Ba2 O6 Ru1 Ta1 (P4/mmm), point defect v_O⁰ (next to 1 Ru and 1 Ta), 30-atom cell by HSE06 → mean density of states in a window of roughly ±0.4 eV centred on EF 0.017 states/eV per atom, total magnetization of the cell 1 μ_B, max. atomic spin moment ms 1.351 μ_B
Al1 H1 Si1 Sr1 (112̄0) surface (P3m1), 12.6 Å film by HSE06 → IP 4.31 eV
As1 Np1 S1 (100) surface (P4/nmm), 3.8 Å film by PBEsol+D3(BJ) → net magnetic moment μ 1.29 μ_B/atom
Ba2 Ge1 O2 S2 (010) surface (P2₁/m), 12.2 Å film by r²SCAN → surface formation energy 0.50 J/m^2
Mo4S7Te (P3m1), Fe substituting for Mo (site 4 of 4), 1 in 12 by rVV10 (remark: doubtful) → total magnetization of the cell 0.480 μ_B, max. atomic spin moment ms 0.265 μ_B
Al1 In3 N1 P3 (Cm), point defect v_P⁰ (site 6 of 6), 48-atom cell, from the pure elements by PBEsol → ΔEf 1.80 eV
H2 I1 La1 (R3̄m), ultrathin sheet, 1 layer by r2SCAN+D3(BJ) → IP 6.34 eV
Pt1 Se2 (R3̄m), ultrathin sheet, 1 layer by HSEsol (remark: doubtful: this k-mesh is coarse for a metal) → CBM depth below vacuum 4.24 eV
BiIn3Sb2Te9 (P1) by rVV10 → mean density of states in a window of roughly ±0.4 eV centred on EF 0.311 states/eV per atom
Hf2 Nb1 O8 Ti1 (P1) by PBEsol → lattice constant a 5.562 Å, b-axis length 5.566 Å, unit-cell parameter c 5.771 Å
Ag1 As1 F1 La1, (100)-oriented slab, about 8 Å thick (on the ordered crystal's own axes) by PBEsol → computed electronic band gap 0.00 eV
N2 Pt1 Y2 (I4/mmm), point defect C_N, 1 in 10 by MACE-MPA-0 (machine-learned potential) → substitutional energy 2.31 eV
Ti6V6Cr2Cu (Fmmm) by PBEsol → mean density of states in a window of roughly ±0.4 eV centred on EF 1.458 states/eV per atom, spin polarisation near the Fermi level -7.56 %, max. Γ phonon freq. (computed cell) 264.0 cm⁻¹, max. atomic spin moment ms 0.568 μ_B
Ag2CoAlS4 (C2) by PBEsol → mean density of states in a window of roughly ±0.4 eV centred on EF 0.567 states/eV per atom, spin polarisation near the Fermi level -1.60 %, max. atomic spin moment ms 1.927 μ_B
Mn1 S2, point defect v_Mn⁰ in a sheet, 36-atom cell by PBEsol → E_vac − EF 5.87 eV
Ag3 O4 P1 (R3c) by HSE06 (remark: doubtful) → computed electronic band gap 1.80 eV
Ag4Zn (C2/m), (001) surface, 9.0 Å film by r2SCAN+SOC (remark: doubtful: it includes the strain energy of another functional's geometry) → surface formation energy 1.13 J/m^2
Ga1 Pt1 Zr1 (P6̄2c), point defect Sc_Zr, 1 in 12 by PET-OMat-S (machine-learned potential) → substitutional energy -0.26 eV
Al1 Cu1 W1 (112̄0) surface (P3₁12), 8.8 Å film by HISS → computed electronic band gap 0.00 eV
Bi1 Br1 Se1 (P6₃mc), ultrathin sheet, 3 layers by PET-MAD-S 1.6+D3(BJ) (machine-learned potential) → energy of cleavage 0.29 J/m^2
C1 Ge2 Si3 (112̄0) surface (P3m1), 3.6 Å film by LDA → IP 5.16 eV
TaW2B4 (Immm), neutral H interstitial, 35-atom cell by PBEsol → mean density of states in a window of roughly ±0.4 eV centred on EF 0.319 states/eV per atom
Cd4 Ni2 Pd1 (I4/mmm) by PET-OMat-S (machine-learned potential) → ΔEf -0.08 eV/atom
Ge1 O4 Si1 (001) surface (P4̄2₁m), 5.6 Å film by PBEsol → surface formation energy 1.17 J/m^2